milotaite (PdSbSe) by r2SCAN meta-GGA => bandwidth of hyperbolic dispersion 0.00 eV, C* (CIE L*C*h) 5, CIE L* 73, color coordinate a* 3, yellowness (b*) -4, lowest plasma energy ħω_p over all polarisations 2.92 eV